Calculated properties

At the HSE06 level, C on Si's site next to Ti on Si's site in β-Si3N4 [P63/m] (net spin 1 μB at charge -1 and 0 μB at charge -2, in a metastable form at charge -2) (remark: it has rearranged away from the named sites; a lower electronic state was found; the carrier changes its orbital on the way; one vibration describes it poorly; from an extrapolated curve; such barriers missed their lab check, and real ones can be far lower) shows a classical capture barrier from the configuration-coordinate curves (electron capture at charge -1) of 0.03 eV and a classical capture barrier from the configuration-coordinate curves (hole capture at charge -2) of 2.31 eV.
At the optB88-vdW//rev-vdW-DF2 level, Ir(acac)(CO)2 adsorbed on Ir(111) precovered with 3.7 NH per nm² (1.61 nm² cell, acac: acetylacetonate) (remark: the same calculation in rev-vdW-DF2 missed its lab check on clean surfaces; the layer has a lower arrangement that the search missed; the search may have missed a lower arrangement of the layer) shows a change in adsorption energy from the clean surface (positive if weaker) of 0.33 eV.
According to rev-vdW-DF2//r2SCAN+rVV10, the reaction GeH3SiH3(g) + H* → GeH3* + SiH4(g) (exchange with a surface group; the molecule's Ge atom gives one of its own H atoms to the leaving group, and takes the surface's) at a surface Si atom on hydrogen-covered Si(001) with a (2×1) reconstruction (simulation box cross-sectional area: 2.36 nm2) (remark: not checked against measurements) has an adsorption energy before reaction (negative if bound) of -0.38 eV, a reaction energy (from the separated reactants to the separated products) of -0.32 eV, a reaction energy (from the separated reactants to the adsorbed products, before desorption) of -0.48 eV and a desorption energy of the gaseous product of 0.17 eV.
According to transition-state theory on HSE06-D3(BJ)//r2SCAN+rVV10, the reaction O-SiH2(NHtBu)* + NH3 → O-SiH(NH2)(NHtBu)* + H2 (co-reactant's ligand exchange; following O-H* + SiH2(NHtBu)2 → O-SiH2(NHtBu)* + tBuNH2; the grafted Si is bonded to one O of the surface) on α-cristobalite SiO2(101) with 4.9 single silanols per nm² (1.63 nm² cell) (remark: r2SCAN+rVV10 missed its lab check on barriers; a higher saddle may lie on the way) has a log10 of the rate constant of crossing the barrier in s⁻¹ (from the adsorbed state, 300 °C) of -2.3 and a log10 of the rate constant of crossing the barrier in s⁻¹ (from the adsorbed state, 400 °C) of -0.4.
According to r2SCAN+rVV10, one F atom on free-standing graphene with a divacancy rebuilt as three pentagons and three heptagons (at the transition state for passing through) (remark: bonds of the sheet break open) has a harmonic wavenumber of the guest with the sheet held still (highest mode) of 870 cm-1, a harmonic wavenumber of the guest with the sheet held still (2nd highest mode) of 592 cm-1 and a harmonic wavenumber of the guest with the sheet held still (3rd highest mode, negative if imaginary) of -246 cm-1.
According to r2SCAN+rVV10, the reaction Si-C + HBr → Si-Br + H-C of one molecule with one Si-C bond in organosilicate glass (SiCOH) with 25% of the bridging O atoms replaced by CH2 (Si32C16O48H32 supercell) (one representative 1.85 Å Si–C bond, first shell of attacked Si: 2 O + 2 C, of leaving C: 2 H + 2 Si at 109°, 109° and 110° from the bond, values at the reaction saddle point) (remark: the glass is a bond-switching model) has an imaginary wavenumber with the rest of the glass held still of 75 cm-1, a distance from the attacked Si to the leaving C of 2.21 Å, a distance from the attacked Si to the molecule's Br of 2.73 Å, a distance from the molecule's Br to the transferred H of 2.05 Å and a distance from the leaving C to the transferred H of 1.17 Å.
According to transition-state theory on ωB97M-V//r2SCAN+rVV10, the reaction PH3(g) → PH2* + H* (dissociative adsorption; PH2 goes to the In atom and H to the As atom) at two bonded surface atoms (bare In and bare As) on clean GaAs (110) facet (slab model with a 1.35 nm² lateral cell) (remark: r2SCAN+rVV10 missed its lab check on barriers) has a log10 of the rate of crossing the barrier in s⁻¹ (from the gas at 1 Torr, per free site, 400 °C) of -5.1, a log10 of the rate of crossing the barrier in s⁻¹ (from the gas at 1 Torr, per free site, 550 °C) of -3.6 and a log10 of the rate of crossing the barrier in s⁻¹ (from the gas at 1 Torr, per free site, 700 °C) of -2.6.
At the r²SCAN level, a Ga atom (neighbours O at 1.85, 1.87, 1.91 and 2.20 Å; nearest metal Ga at 2.82 Å; 4.17 Å from the defect) at an O vacancy holding one H (charge 0; as H on metal; the missing O was bonded to 2 Ga and 1 Zn; nearest metals Ga at 1.6 Å, Zn at 1.8 Å, Ga at 3.0 Å, Zn at 3.3 Å and Ga at 3.4 Å) in a-Ga-Zn-O (cation ratio Ga:Zn = 2:1) (remark: a learned potential made the glass; this form is never the stable one in HSE06) shows a net s spin on the atom (in its PAW sphere) of 0.043 electrons, a net p spin on the atom (in its PAW sphere) of 0.049 electrons and a net d spin on the atom (in its PAW sphere) of 0.013 electrons.